Calculated properties

With RPBE on r²SCAN+rVV10 geometries, we obtain for one Bi atom on free-standing pristine monolayer GaSe (remark: the same calculation in r2SCAN+rVV10 missed its lab check) a −ΔE_ads at the most stable site, relative to the free atom of -0.08 eV and a penetration transition-state energy vs. free atom of 2.70 eV.
With PBE0-D3(BJ), we obtain for the gas-phase reaction GaMe2(NHiPr) → GaMe2(NH2) + propene (remark: not checked against measurements) a reaction enthalpy change, ΔH_rxn (298 K) of 75.8 kJ/mol and a ΔS of reaction at T = 298 K and p = 1 bar of 180 J/(mol K).
Calculations on the reaction [C2H3O2]* + Ru(dmbd)(CO)3 → [C2H3O2]Ru(dmbd)(CO)2* + CO (Ru(dmbd)(CO)3 = tricarbonyl(2,3-dimethylbutadiene)ruthenium) at a full inhibitor layer of acetic acid (bound by AcOH + NH2* → C2H3O2* + NH3; 4.3 per nm²), less one molecule per cell, on amorphous Si3N4 with 4.3 NH2 and 4.3 NH per 100 Å² of surface (1.16 nm² cell) with ωB97M-V//r²SCAN+rVV10 (remark: not checked against measurements; an unconfirmed saddle; its edge-sharing tetrahedra may be unusually reactive; one patch of a glass that a learned potential made; the slab has a lower form) yield an apparent activation energy relative to the separated reactants of 0.89 eV and an Ea from the adsorbed state of 1.71 eV.
With harmonic transition-state theory on r²SCAN+rVV10//rev-vdW-DF2, we obtain for hydrogen abstraction from N2H4* by hfac* yielding NH2NH* and Hhfac* on the (111) face of rhodium (Hhfac: hexafluoroacetylacetone (enol), hfac: hexafluoroacetylacetonate) (remark: the same calculation in rev-vdW-DF2 missed its lab check on barriers; the saddle has no imaginary mode on a rigid slab; the slab's lower magnetic state isn't used) a lg(k_rev/s⁻¹) at 300 °C, site-normalised, unit coverages of 10.4.
Calculations on the gas-phase ion-pair dissociation e⁻ + GaCl2(NSi2H6) → GaCl(NSi2H6)⁺ + Cl⁻ + e⁻ with CCSD(T)//ωB97X-D3(BJ) (remark: not checked against measurements) yield a thermodynamic threshold (T = 0 K) of 8.07 eV.
With r²SCAN+rVV10, we obtain for the reaction [C2H3O2]* + AlMe3 → Me* + [C2H3O2]AlMe2* (AlMe3 = trimethylaluminium) at a full inhibitor layer of acetic acid (bound by AcOH → C2H3O2* + ½ H2; 7.4 per nm²) on bare W(110) (1.48 nm² cell) (remark: not checked against measurements; the top may be a constrained point on the way into the layer) an apparent activation energy relative to the separated reactants of 1.31 eV.
With HSE06 on r²SCAN geometries, we obtain for an O atom (bonded to 1 In and 3 Zn at 1.93 to 2.21 Å) in amorphous InZnO_x (In/Zn = 1/3) (defect-free, quenched sample 3) (remark: such values missed their lab check; a learned potential made the glass) an oxygen-17 quadrupolar coupling C_Q of 2.43 MHz.
With B2GP-PLYP-D3(BJ)//ωB97X-D3(BJ), we obtain for the Y + F dissociation channel of the isolated YF molecule (remark: not checked against measurements; an atom's spin-orbit lowering may be too small) an energy required to break the bond at T = 0 K of 6.92 eV.
With HSE06-D3(BJ)//r²SCAN+rVV10, we obtain for the reaction H2(g) + Br* → H* + HBr(g) (exchange with a surface group; the two bonds swap partners) at a surface Ge atom on bromine-passivated germanium (001) surface with 2×1 periodicity (2.56 nm² cell) (remark: not checked against measurements) an activation barrier from the adsorbed state of 1.80 eV, a TS energy vs. separated reactants of 1.75 eV and a ΔE‡_rev (adsorbed products) of 1.25 eV.
With harmonic transition-state theory on optB88-vdW//rev-vdW-DF2, we obtain for the reaction Ti(C2H4)I3* → TiI3* + C2H4* on Al-terminated γ-TiAl(110) (remark: the same calculation in rev-vdW-DF2 missed its lab check on barriers) a log10(kf/s⁻¹) at 200 °C of 8.6, a log10(kf/s⁻¹) at 300 °C of 9.4, a log10(kf/s⁻¹) at 400 °C of 9.9 and a lg(k_rev/s⁻¹) at 300 °C, site-normalised, unit coverages of 12.5.
Calculations on the first intermediate in the aqueous cleavage of the Si-Si bond of Si(OH)3-SiH3 (a cluster model of silicon) by HF (4 further explicit waters, etchant at 1 mol/L, associative path; at this point: adduct) with ωB97M-V/SMD//B3LYP-D4 yield a Wiberg bond index of the Si–Si bond to the leaving group of 0.87, an IAO charge on the central Si atom of 1.57 e, an IAO atomic charge on the departing Si atom of 0.26 e and a Wiberg bond order of the new Si–F bond of 0.45.
With DFT (r2SCAN), we obtain for the (Be_Al–V_Al) defect complex in AlN (net spin 2 μB at charge +2 and 1 μB at charge +1) (remark: the same atoms are lower as another defect) a configuration-coordinate difference ΔQ between the q = +2 and q = +1 equilibrium geometries of 1.04 amu^½ Å and a largest atomic displacement between the +2 and +1 charge states of 0.11 angstrom.
With HSE06 on r²SCAN geometries, we obtain for an O atom (bonded to 1 Ga and 2 Zn; 3.01 Å from the defect) at an O vacancy holding two H (charge 0; as two H on metals; the missing O was bonded to 1 Ga and 2 Zn; nearest metals Zn at 1.7 Å, Ga at 2.2 Å, Zn at 2.6 Å, Zn at 3.3 Å and Ga at 3.7 Å) in underdense amorphous InGaZnO4 of density 5.53 g/cm³ (remark: such values missed their lab check; a learned potential made the glass; includes a lasting rearrangement of the glass) an oxygen-17 quadrupolar coupling C_Q of 5.32 MHz.
Calculations on gaseous InF(NH2)2 (name: diamidofluoroindium) with ωB97M-V without VV10//ωB97X-D3(BJ) (remark: not checked against measurements) yield an average static electronic dipole polarizability of 7.79 Å3.
With DFT (r2SCAN), we obtain for palladium on the niobium sublattice at the γus configuration for (110) slip by 1/2[1-11] in Nb in Im-3m, No. 229 (remark: not checked against measurements) a segregation energy at the site closest to the fault plane (negative = bound) of 0.187 eV, a ΔE_seg (most favorable site near the fault, negative = segregation favored) of 0.057 eV and a change in fault energy per 1% of sites, estimated for a dilute random solid solution of 16.9 mJ/m².
With transition-state theory on optB88-vdW//r²SCAN+rVV10, we obtain for the reaction MoCl5 → MoCl4* + Cl* at a full inhibitor layer of trimethoxy(propyl)silane (bound by Si(nPr)(OMe)3 → SiC5H13O2* + CH3O*; 1.3 per nm²), less one molecule per cell, on bare TiSi2(001) in the C54 phase (1.57 nm² cell, gas at 10 Pa) (remark: not checked against measurements; from a constrained structure, not a true saddle; the product can fall back, so it assumes a further step that takes 1 s; the slab has a lower form; with estimated vibrations) a log10 of the net rate per site in s⁻¹ at 250 °C, for this reaction in the absence of competing ones of 3.1, a log10 of the net rate per site in s⁻¹ at 400 °C, for this reaction in the absence of competing ones of 2.9 and a log10 of the net rate per site in s⁻¹ at 550 °C, for this reaction in the absence of competing ones of 2.7.
With ωB97M-V//PBE0-D3(BJ), we obtain for the gas-phase reaction Sb(NEtMe)3 → Sb(NHMe)(NEtMe)2 + C2H4 (remark: not checked against measurements) a reaction enthalpy change, ΔH_rxn (298 K) of 79.7 kJ/mol, a reaction Gibbs free energy at 298 K and 1 bar of 29 kJ/mol, a reaction Gibbs free energy at 500 K and 1 bar of -7 kJ/mol and a reaction Gibbs free energy at 700 K and 1 bar of -43 kJ/mol.
With ωB97M-V/SMD//B3LYP-D4 with no outer waters, we obtain for the complexation equilibrium [Al(HO2)(H2O)5]²⁺ + HO2⁻ ⇌ [Al(HO2)2(H2O)4]⁺ + H2O in water (ligand, in any protonation state: peroxide) (remark: this method missed its lab check; the method's mean absolute error on like measurements is 8.1 log units) a log10 of the stability constant at 25 °C of 16.3 and a ΔrG⦵(25 °C) of -93.1 kJ/mol.
Calculations on AlMeCl2 adsorbed on bare TiN(100) (coverage 0.86 per nm², intact) with vdW-DF2 (remark: the same calculation in r2SCAN+rVV10 missed its lab check; counts from the monomer, though the vapour can be largely dimers) yield an E_slab+ads − E_slab − E_ads,free of -1.99 eV.
With hybrid DFT (HSE06), we obtain for a regular Si-Si bond with added H and NH2 near the interface of SiO2 on Si(001) (model 2) (1.9 Å into the Si from interface 1) (remark: one site in one model; a lower structure may be missing; not checked against measurements) a binding energy (positive if bound) relative to a free H atom and a free NH2 radical (charge 0 before and after) of 4.57 eV, a binding energy (positive if bound) relative to a free H atom and a free NH2 radical (Fermi level at the VBM of Si) of 4.57 eV, a binding energy (positive if bound) relative to a free H atom and a free NH2 radical (Fermi level at mid-gap of Si) of 4.57 eV and a binding energy (positive if bound) relative to a free H atom and a free NH2 radical (Fermi level at the CBM of Si) of 4.57 eV.
Calculations on 1,5-cyclooctadiene adsorbed on bare Cu(111) (coverage 1.14 per nm², intact) with rev-vdW-DF2 (remark: the same calculation in r2SCAN+rVV10 missed its lab check) yield an E_slab+ads − E_slab − E_ads,free of -0.71 eV.
With DFT (PBEsol), we obtain for the In_Co defect in CaF2-type CoSi2 (remark: not checked against measurements) an elastic dipole P, with Pij = P δij (positive for expansion of the host) of 22.4 eV.
With LAK on r²SCAN geometries, we obtain for an O atom (bonded to 3 In; to 4 In without the defect; 3.65 Å from the defect) at an O vacancy (charge 0; the missing O was bonded to 3 In; nearest metals In at 1.5 Å, In at 2.0 Å, In at 2.3 Å, In at 3.4 Å and In at 3.6 Å) in amorphous-phase In2O3 (remark: such values missed their lab check; a learned potential made the glass; it may ionize in a larger cell) an oxygen-17 quadrupolar coupling C_Q of 3.63 MHz.
Calculations on the reaction AlCl3* → AlCl2* + Cl* on Al/Ni-terminated NiAl(110) precovered with 7.5 Cl per nm² (0.94 nm² cell) with harmonic transition-state theory on optB88-vdW//rev-vdW-DF2 (remark: the same calculation in rev-vdW-DF2 missed its lab check on clean surfaces' barriers; the layer rearranges into a higher form than its reference, and a lower one may exist; an adsorbed state may be short-lived; the barrier may be too high, as the path starts above the reactants' lowest state; the saddle has no imaginary mode on a rigid slab; may be too fast, as any rise to the separated fragments isn't counted) yield a log10(kf/s⁻¹) at 200 °C of 2.9, a log10(kf/s⁻¹) at 300 °C of 4.5 and a log10(kf/s⁻¹) at 400 °C of 5.7.